Simulation summary

- SnSi5 (No. 156), +1% isotropic strain within the (0001) plane: GFN1-xTB (tight binding) atomic volume 23.7 Å³/atom